Relaxed structures from a DFT study of Ge at the coincidence interface of Rh(111) with Al-terminated α-Al2O3(0001)

They can include metastable forms and reference structures, such as a clean host or a free molecule. Learned potentials proposed many of the starting structures, and made any amorphous part.

A slab (Al32GeO48Rh83), relaxed in r2SCAN with the first 28 atoms held:
164
Lattice="8.0621 4.6547 0 -8.0621 4.6547 0 0 0 35.74" pbc="T T F"
O 1.308 0.843 13.251
O 2.65 3.039 13.251
O 0.077 3.103 13.251
O -2.723 3.17 13.251
O 5.34 3.17 13.251
O -3.954 5.43 13.251
O -1.381 5.367 13.251
O 4.108 5.43 13.251
O 6.681 5.367 13.251
O 1.308 5.497 13.251
O 2.65 7.694 13.251
O 0.077 7.757 13.251
Al -1.342 2.328 13.843
Al -5.373 4.655 13.843
Al 2.689 4.655 13.843
Al -1.342 6.983 13.843
Rh 0.012 1.548 16.164
Rh 2.687 1.564 16.164
Rh -4.019 3.876 16.164
Rh -1.344 3.891 16.164
Rh 1.336 3.872 16.164
Rh 4.043 3.876 16.164
Rh 6.718 3.891 16.164
Rh -2.695 6.199 16.164
Rh 0.012 6.203 16.164
Rh 2.687 6.219 16.164
Rh 5.367 6.199 16.164
Rh 1.336 8.527 16.164
Al 0.001 0.001 6.5
Al -4.03 2.328 6.5
Al 4.032 2.328 6.499
Al 0.001 4.655 6.5
O 2.576 1.531 6.707
O 0.04 1.661 6.707
O 1.42 3.793 6.707
O -1.455 3.859 6.707
O 6.607 3.859 6.707
O -3.991 3.988 6.707
O 4.071 3.988 6.707
O -2.611 6.12 6.707
O 5.451 6.12 6.707
O 2.576 6.186 6.707
O 0.04 6.315 6.707
O 1.42 8.447 6.707
Al -1.342 2.328 7.622
Al -5.373 4.655 7.622
Al 2.689 4.655 7.622
Al -1.342 6.983 7.623
Al 1.345 2.328 7.876
Al -2.686 4.655 7.876
Al 5.376 4.655 7.876
Al 1.345 6.983 7.876
O -1.342 0.876 8.884
O -2.6 3.054 8.884
O -0.085 3.055 8.884
O -5.373 3.203 8.884
O 2.689 3.203 8.884
O -6.631 5.381 8.884
O -4.116 5.382 8.884
O 1.431 5.381 8.884
O 3.946 5.382 8.884
O -1.342 5.531 8.884
O -2.6 7.708 8.884
O -0.085 7.709 8.884
Al 0.001 0.001 9.773
Al -4.03 2.328 9.773
Al 4.032 2.328 9.773
Al 0.001 4.655 9.773
Al -1.342 2.328 10.22
Al -5.373 4.655 10.22
Al 2.689 4.655 10.219
Al -1.342 6.983 10.22
O 0.011 1.448 11.09
O 2.774 1.613 11.09
O -4.02 3.776 11.09
O 4.042 3.776 11.09
O -1.257 3.94 11.09
O 1.25 3.923 11.09
O 6.805 3.94 11.09
O 0.011 6.103 11.09
O -2.781 6.251 11.09
O 2.774 6.268 11.09
O 5.281 6.251 11.09
O 1.25 8.578 11.09
Al 1.345 2.328 12.083
Al -2.686 4.655 12.083
Al 5.376 4.655 12.083
Al 1.345 6.983 12.083
Al 0.001 0.001 12.347
Al -4.03 2.328 12.347
Al 4.033 2.328 12.347
Al 0.001 4.655 12.347
Rh -1.344 0.788 18.324
Rh -5.374 3.115 18.326
Rh -2.678 3.094 18.324
Rh -0.014 3.096 18.325
Rh 2.687 3.116 18.326
Rh -6.71 5.421 18.326
Rh -4.043 5.424 18.326
Rh -1.345 5.442 18.326
Rh 1.353 5.421 18.326
Rh 4.018 5.424 18.324
Rh -2.678 7.75 18.326
Rh -0.013 7.752 18.326
Rh -1.346 2.325 20.516
Rh 1.341 2.326 20.495
Rh 4.029 2.326 20.496
Rh -5.377 4.653 20.513
Rh -2.69 4.656 20.5
Rh -0.002 4.653 20.496
Rh 2.684 4.652 20.518
Rh 5.373 4.654 20.499
Rh -1.346 6.98 20.513
Rh 1.342 6.98 20.495
Rh 4.03 6.98 20.5
Rh 0 9.306 20.5
Rh -0.003 1.548 22.707
Rh 2.685 1.55 22.706
Rh -4.031 3.877 22.707
Rh -1.348 3.877 22.707
Rh 1.339 3.876 22.712
Rh 4.028 3.879 22.707
Rh 6.717 3.879 22.707
Rh -2.69 6.206 22.711
Rh -0.002 6.204 22.706
Rh 2.686 6.203 22.707
Rh 5.373 6.204 22.715
Rh 1.343 8.531 22.711
Rh 1.339 0.779 24.913
Rh -2.69 3.102 24.919
Rh 0.007 3.107 24.892
Rh 2.691 3.1 24.914
Rh -4.039 5.423 24.914
Rh -1.342 5.423 24.913
Rh 1.344 5.434 24.914
Rh 4.027 5.427 24.92
Rh 6.717 5.428 24.919
Rh -2.69 7.743 24.894
Rh -0.01 7.754 24.914
Rh 2.674 7.762 24.893
Rh -1.355 2.32 27.097
Rh 1.335 2.326 27.088
Rh 4.031 2.327 27.089
Rh -5.379 4.648 27.094
Rh -0.004 4.646 27.088
Rh 2.677 4.648 27.099
Rh -2.691 4.66 27.092
Rh 5.371 4.66 27.092
Rh -1.351 6.981 27.094
Rh 1.344 6.981 27.088
Rh 4.035 6.975 27.093
Rh 0.003 9.303 27.092
Rh 2.682 1.549 29.249
Rh 1.332 3.872 29.243
Rh -2.693 6.209 29.243
Rh -0.005 6.202 29.249
Rh 1.344 8.526 29.243
Rh -0.013 1.54 29.254
Rh -4.028 3.874 29.253
Rh -1.359 3.872 29.254
Rh 4.024 3.884 29.254
Rh 6.716 3.882 29.253
Rh 2.689 6.197 29.254
Ge 5.369 6.202 29.272

A slab (Al32GeO48Rh84), relaxed in r2SCAN with the first 28 atoms held:
165
Lattice="8.0621 4.6547 0 -8.0621 4.6547 0 0 0 35.74" pbc="T T F"
O 1.308 0.843 13.251
O 2.65 3.039 13.251
O 0.077 3.103 13.251
O -2.723 3.17 13.251
O 5.34 3.17 13.251
O -3.954 5.43 13.251
O -1.381 5.367 13.251
O 4.108 5.43 13.251
O 6.681 5.367 13.251
O 1.308 5.497 13.251
O 2.65 7.694 13.251
O 0.077 7.757 13.251
Al -1.342 2.328 13.843
Al -5.373 4.655 13.843
Al 2.689 4.655 13.843
Al -1.342 6.983 13.843
Rh 0.012 1.548 16.164
Rh 2.687 1.564 16.164
Rh -4.019 3.876 16.164
Rh -1.344 3.891 16.164
Rh 1.336 3.872 16.164
Rh 4.043 3.876 16.164
Rh 6.718 3.891 16.164
Rh -2.695 6.199 16.164
Rh 0.012 6.203 16.164
Rh 2.687 6.219 16.164
Rh 5.367 6.199 16.164
Rh 1.336 8.527 16.164
Al 0.001 0.001 6.5
Al -4.03 2.328 6.5
Al 4.032 2.328 6.5
Al 0.001 4.655 6.5
O 2.576 1.531 6.708
O 0.04 1.661 6.708
O 1.42 3.792 6.708
O -1.455 3.859 6.708
O 6.607 3.859 6.708
O -3.991 3.988 6.708
O 4.07 3.988 6.708
O -2.611 6.12 6.708
O 5.451 6.12 6.708
O 2.576 6.186 6.708
O 0.04 6.315 6.708
O 1.42 8.447 6.708
Al -1.342 2.328 7.623
Al -5.373 4.655 7.623
Al 2.689 4.655 7.623
Al -1.342 6.983 7.623
Al 1.345 2.328 7.876
Al -2.686 4.655 7.876
Al 5.376 4.655 7.876
Al 1.345 6.983 7.876
O -1.342 0.876 8.885
O -2.6 3.054 8.885
O -0.085 3.055 8.885
O -5.373 3.203 8.885
O 2.689 3.203 8.885
O -6.631 5.381 8.885
O -4.116 5.382 8.885
O 1.431 5.381 8.885
O 3.946 5.382 8.885
O -1.342 5.531 8.885
O -2.6 7.708 8.885
O -0.085 7.709 8.885
Al 0.001 0.001 9.773
Al -4.03 2.328 9.773
Al 4.032 2.328 9.773
Al 0.001 4.655 9.773
Al -1.342 2.328 10.22
Al -5.373 4.655 10.22
Al 2.689 4.655 10.22
Al -1.342 6.983 10.22
O 0.011 1.448 11.09
O 2.774 1.613 11.09
O -4.02 3.776 11.09
O 4.042 3.776 11.09
O -1.257 3.94 11.09
O 1.25 3.923 11.09
O 6.805 3.94 11.09
O 0.011 6.103 11.09
O -2.781 6.251 11.09
O 2.774 6.268 11.09
O 5.281 6.251 11.09
O 1.25 8.578 11.09
Al 1.345 2.328 12.083
Al -2.686 4.655 12.083
Al 5.376 4.655 12.083
Al 1.345 6.983 12.083
Al 0.001 0.001 12.348
Al -4.03 2.328 12.347
Al 4.033 2.328 12.348
Al 0.001 4.655 12.347
Rh -1.342 0.79 18.323
Rh -5.373 3.117 18.324
Rh -2.676 3.096 18.323
Rh -0.012 3.098 18.323
Rh 2.688 3.117 18.325
Rh -6.708 5.423 18.324
Rh -4.042 5.425 18.324
Rh -1.342 5.444 18.324
Rh 1.354 5.423 18.325
Rh 4.019 5.426 18.324
Rh -2.676 7.751 18.324
Rh -0.012 7.753 18.324
Rh 0.001 0 20.496
Rh -4.032 2.327 20.496
Rh -1.344 2.328 20.51
Rh 1.344 2.327 20.495
Rh 4.031 2.328 20.494
Rh -5.374 4.654 20.513
Rh -2.688 4.656 20.495
Rh 0 4.656 20.496
Rh 2.687 4.655 20.513
Rh 5.374 4.655 20.495
Rh -1.344 6.983 20.513
Rh 1.343 6.982 20.494
Rh -2.686 1.553 22.704
Rh -0.001 1.553 22.704
Rh 2.687 1.552 22.706
Rh -6.718 3.88 22.706
Rh -4.028 3.878 22.704
Rh -1.343 3.878 22.704
Rh 1.341 3.878 22.705
Rh 4.031 3.88 22.705
Rh 6.719 3.883 22.704
Rh -2.687 6.207 22.706
Rh 0 6.207 22.706
Rh 2.688 6.207 22.706
Rh 1.343 0.777 24.912
Rh -5.38 3.107 24.905
Rh -2.689 3.106 24.909
Rh 0.003 3.106 24.908
Rh 2.693 3.107 24.904
Rh -4.036 5.435 24.905
Rh -1.343 5.431 24.912
Rh 1.349 5.435 24.904
Rh 4.032 5.432 24.912
Rh 6.719 5.429 24.909
Rh -2.687 7.753 24.905
Rh 0.001 7.753 24.905
Rh -4.023 2.336 27.084
Rh -1.344 2.328 27.096
Rh 1.335 2.336 27.084
Rh 4.031 2.328 27.085
Rh -2.69 4.645 27.083
Rh 0.002 4.644 27.084
Rh -5.377 4.657 27.091
Rh 2.69 4.657 27.09
Rh 5.385 4.659 27.083
Rh 8.052 4.659 27.083
Rh -1.344 6.98 27.091
Rh 1.343 6.983 27.085
Rh 2.696 1.556 29.24
Rh -4.046 3.887 29.237
Rh 1.355 3.887 29.238
Rh 4.028 3.868 29.24
Rh -2.698 6.212 29.24
Rh 0.007 6.213 29.24
Rh 2.676 6.21 29.24
Rh -1.345 8.518 29.237
Rh 1.343 8.523 29.24
Rh 0.068 1.512 29.288
Rh -1.345 3.959 29.288
Rh 5.303 6.166 29.288
Ge -1.347 2.326 31.052

A slab (Al32GeO48Rh84), relaxed in r2SCAN with the first 28 atoms held:
165
Lattice="8.0621 4.6547 0 -8.0621 4.6547 0 0 0 35.74" pbc="T T F"
O 1.308 0.843 13.251
O 2.65 3.039 13.251
O 0.077 3.103 13.251
O -2.723 3.17 13.251
O 5.34 3.17 13.251
O -3.954 5.43 13.251
O -1.381 5.367 13.251
O 4.108 5.43 13.251
O 6.681 5.367 13.251
O 1.308 5.497 13.251
O 2.65 7.694 13.251
O 0.077 7.757 13.251
Al -1.342 2.328 13.843
Al -5.373 4.655 13.843
Al 2.689 4.655 13.843
Al -1.342 6.983 13.843
Rh 0.012 1.548 16.164
Rh 2.687 1.564 16.164
Rh -4.019 3.876 16.164
Rh -1.344 3.891 16.164
Rh 1.336 3.872 16.164
Rh 4.043 3.876 16.164
Rh 6.718 3.891 16.164
Rh -2.695 6.199 16.164
Rh 0.012 6.203 16.164
Rh 2.687 6.219 16.164
Rh 5.367 6.199 16.164
Rh 1.336 8.527 16.164
Al 0.001 0.001 6.5
Al -4.03 2.328 6.5
Al 4.032 2.328 6.499
Al 0.001 4.655 6.5
O 2.576 1.531 6.707
O 0.04 1.661 6.707
O 1.42 3.793 6.707
O -1.455 3.859 6.707
O 6.607 3.859 6.707
O -3.991 3.988 6.707
O 4.071 3.988 6.707
O -2.611 6.12 6.707
O 5.451 6.12 6.707
O 2.576 6.186 6.707
O 0.04 6.315 6.707
O 1.42 8.447 6.707
Al -1.342 2.328 7.623
Al -5.373 4.655 7.623
Al 2.689 4.655 7.623
Al -1.342 6.983 7.623
Al 1.345 2.328 7.876
Al -2.686 4.655 7.876
Al 5.376 4.655 7.876
Al 1.345 6.983 7.876
O -1.342 0.876 8.884
O -2.6 3.054 8.884
O -0.085 3.055 8.884
O -5.373 3.203 8.884
O 2.689 3.203 8.884
O -6.631 5.381 8.884
O -4.116 5.382 8.884
O 1.431 5.381 8.884
O 3.946 5.382 8.884
O -1.342 5.531 8.884
O -2.6 7.708 8.884
O -0.085 7.709 8.884
Al 0.001 0.001 9.773
Al -4.03 2.328 9.773
Al 4.032 2.328 9.773
Al 0.001 4.655 9.773
Al -1.342 2.328 10.22
Al -5.373 4.655 10.22
Al 2.689 4.655 10.22
Al -1.342 6.983 10.22
O 0.011 1.448 11.09
O 2.774 1.613 11.09
O -4.02 3.775 11.09
O 4.042 3.776 11.09
O -1.257 3.94 11.09
O 1.25 3.923 11.09
O 6.805 3.94 11.09
O 0.011 6.103 11.09
O -2.781 6.251 11.09
O 2.774 6.268 11.09
O 5.281 6.251 11.09
O 1.25 8.578 11.09
Al 1.345 2.328 12.083
Al -2.686 4.655 12.083
Al 5.376 4.655 12.083
Al 1.345 6.983 12.083
Al 0.002 0.001 12.347
Al -4.03 2.328 12.347
Al 4.033 2.328 12.347
Al 0.001 4.655 12.347
Rh -1.341 0.789 18.325
Rh -5.373 3.118 18.325
Rh -2.676 3.096 18.324
Rh -0.01 3.097 18.325
Rh 2.689 3.116 18.325
Rh -6.707 5.423 18.321
Rh -4.043 5.426 18.325
Rh -1.342 5.443 18.326
Rh 1.355 5.423 18.325
Rh 4.02 5.426 18.325
Rh -2.676 7.75 18.325
Rh -0.011 7.753 18.325
Rh 0.002 0 20.499
Rh -4.029 2.327 20.496
Rh -1.342 2.327 20.512
Rh 1.344 2.327 20.498
Rh 4.031 2.327 20.495
Rh -5.374 4.655 20.516
Rh -2.686 4.654 20.496
Rh 0.002 4.655 20.496
Rh 2.688 4.656 20.514
Rh 5.375 4.654 20.496
Rh -1.344 6.982 20.513
Rh 1.345 6.983 20.495
Rh -2.684 1.551 22.705
Rh 0.004 1.551 22.709
Rh 2.687 1.551 22.709
Rh -6.716 3.881 22.71
Rh -4.027 3.878 22.708
Rh -1.34 3.878 22.704
Rh 1.346 3.881 22.709
Rh 4.031 3.878 22.704
Rh 6.718 3.878 22.708
Rh -2.688 6.205 22.705
Rh 0.002 6.209 22.704
Rh 2.689 6.209 22.704
Rh -1.342 0.778 24.911
Rh -5.373 3.103 24.912
Rh -2.694 3.109 24.9
Rh 0 3.104 24.912
Rh 2.691 3.104 24.912
Rh -6.716 5.431 24.927
Rh -4.029 5.432 24.911
Rh -1.341 5.432 24.911
Rh 1.346 5.42 24.9
Rh 4.033 5.43 24.911
Rh -2.676 7.763 24.9
Rh 0.003 7.757 24.912
Rh 0.008 0.004 27.103
Rh -4.032 2.333 27.089
Rh -1.351 2.333 27.066
Rh 1.345 2.321 27.103
Rh 0.005 4.65 27.089
Rh -5.378 4.658 27.108
Rh -2.691 4.655 27.088
Rh 2.687 4.65 27.095
Rh 5.383 4.655 27.089
Rh -4.021 6.986 27.062
Rh -1.339 6.987 27.095
Rh 1.346 6.973 27.061
Rh -2.683 1.551 29.233
Rh -4.008 3.866 29.249
Rh -1.341 3.877 29.232
Rh 1.345 3.903 29.249
Rh 4.031 3.877 29.233
Rh -2.687 6.205 29.233
Rh 0.002 6.208 29.233
Rh 2.688 6.207 29.233
Rh -0.023 1.565 29.31
Rh -5.35 6.219 29.309
Rh -1.365 8.52 29.25
Rh 1.345 8.506 29.309
Ge -6.718 5.429 31.134

A slab (Al32GeO48Rh83), relaxed in r2SCAN with the first 28 atoms held:
164
Lattice="8.0621 4.6547 0 -8.0621 4.6547 0 0 0 35.74" pbc="T T F"
O 1.308 0.843 13.251
O 2.65 3.039 13.251
O 0.077 3.103 13.251
O -2.723 3.17 13.251
O 5.34 3.17 13.251
O -3.954 5.43 13.251
O -1.381 5.367 13.251
O 4.108 5.43 13.251
O 6.681 5.367 13.251
O 1.308 5.497 13.251
O 2.65 7.694 13.251
O 0.077 7.757 13.251
Al -1.342 2.328 13.843
Al -5.373 4.655 13.843
Al 2.689 4.655 13.843
Al -1.342 6.983 13.843
Rh 0.012 1.548 16.164
Rh 2.687 1.564 16.164
Rh -4.019 3.876 16.164
Rh -1.344 3.891 16.164
Rh 1.336 3.872 16.164
Rh 4.043 3.876 16.164
Rh 6.718 3.891 16.164
Rh -2.695 6.199 16.164
Rh 0.012 6.203 16.164
Rh 2.687 6.219 16.164
Rh 5.367 6.199 16.164
Rh 1.336 8.527 16.164
Al 0.001 0.001 6.5
Al -4.03 2.328 6.5
Al 4.032 2.328 6.5
Al 0.001 4.655 6.5
O 2.576 1.531 6.708
O 0.04 1.661 6.708
O 1.42 3.793 6.708
O -1.455 3.859 6.708
O 6.607 3.859 6.708
O -3.991 3.988 6.708
O 4.071 3.988 6.708
O -2.611 6.12 6.708
O 5.451 6.12 6.708
O 2.576 6.186 6.708
O 0.04 6.315 6.708
O 1.42 8.447 6.708
Al -1.342 2.328 7.623
Al -5.373 4.655 7.623
Al 2.689 4.655 7.623
Al -1.342 6.983 7.623
Al 1.345 2.328 7.876
Al -2.686 4.655 7.876
Al 5.376 4.655 7.876
Al 1.345 6.983 7.876
O -1.342 0.876 8.885
O -2.6 3.054 8.885
O -0.085 3.055 8.885
O -5.373 3.203 8.885
O 2.689 3.203 8.885
O -6.631 5.381 8.885
O -4.116 5.382 8.885
O 1.431 5.381 8.885
O 3.946 5.382 8.885
O -1.342 5.531 8.885
O -2.6 7.708 8.885
O -0.085 7.709 8.885
Al 0.001 0.001 9.773
Al -4.03 2.328 9.773
Al 4.032 2.328 9.773
Al 0.001 4.655 9.773
Al -1.342 2.328 10.22
Al -5.373 4.655 10.22
Al 2.689 4.655 10.22
Al -1.342 6.983 10.22
O 0.011 1.448 11.09
O 2.774 1.613 11.091
O -4.02 3.776 11.09
O 4.042 3.776 11.091
O -1.257 3.94 11.091
O 1.25 3.923 11.09
O 6.805 3.94 11.091
O 0.011 6.103 11.09
O -2.781 6.251 11.091
O 2.774 6.268 11.091
O 5.281 6.251 11.091
O 1.25 8.578 11.091
Al 1.345 2.328 12.083
Al -2.686 4.655 12.083
Al 5.376 4.655 12.083
Al 1.345 6.983 12.083
Al 0.001 0.001 12.347
Al -4.03 2.328 12.347
Al 4.033 2.328 12.347
Al 0.001 4.655 12.347
Rh -1.343 0.789 18.324
Rh -5.374 3.117 18.324
Rh -2.677 3.094 18.324
Rh -0.014 3.097 18.323
Rh 2.688 3.117 18.324
Rh -6.707 5.421 18.327
Rh -4.044 5.424 18.323
Rh -1.343 5.445 18.327
Rh 1.354 5.422 18.323
Rh 4.017 5.424 18.327
Rh -2.677 7.749 18.324
Rh -0.013 7.752 18.323
Rh 0 -0.001 20.493
Rh -1.345 2.327 20.516
Rh 1.343 2.326 20.492
Rh 4.03 2.326 20.494
Rh -5.372 4.651 20.519
Rh -2.688 4.655 20.492
Rh -0.002 4.654 20.493
Rh 2.682 4.651 20.519
Rh 5.372 4.654 20.492
Rh -1.345 6.986 20.519
Rh 1.342 6.981 20.494
Rh 4.029 6.98 20.493
Rh -2.687 1.552 22.707
Rh -0.003 1.552 22.706
Rh 2.684 1.554 22.705
Rh -4.035 3.88 22.702
Rh -1.345 3.876 22.706
Rh 1.345 3.88 22.702
Rh 4.033 3.878 22.706
Rh -2.69 6.202 22.706
Rh 0 6.202 22.705
Rh 2.688 6.209 22.705
Rh -1.345 8.53 22.702
Rh 1.339 8.533 22.706
Rh -1.344 0.778 24.912
Rh 1.342 0.775 24.908
Rh -5.378 3.106 24.912
Rh -2.686 3.101 24.912
Rh -0.003 3.102 24.909
Rh 2.689 3.106 24.912
Rh -4.036 5.432 24.912
Rh -1.345 5.43 24.908
Rh 1.347 5.431 24.912
Rh 4.03 5.43 24.909
Rh -2.687 7.753 24.913
Rh -0.002 7.753 24.912
Rh -0.006 0.007 27.085
Rh -4.021 2.326 27.085
Ge -1.346 2.326 27.126
Rh 1.33 2.325 27.083
Rh 4.029 2.327 27.085
Rh -2.684 4.646 27.085
Rh -0.009 4.644 27.084
Rh -5.377 4.655 27.09
Rh 2.686 4.654 27.09
Rh 5.378 4.665 27.085
Rh -1.345 6.98 27.09
Rh 1.342 6.98 27.084
Rh -2.68 1.556 29.23
Rh -0.015 1.556 29.227
Rh -4.04 3.881 29.238
Rh -1.347 3.863 29.227
Rh 1.346 3.88 29.238
Rh 4.026 3.877 29.233
Rh -5.377 6.203 29.233
Rh -2.69 6.207 29.234
Rh -0.004 6.206 29.233
Rh 2.683 6.203 29.233
Rh -1.347 8.524 29.238
Rh 1.344 8.531 29.234
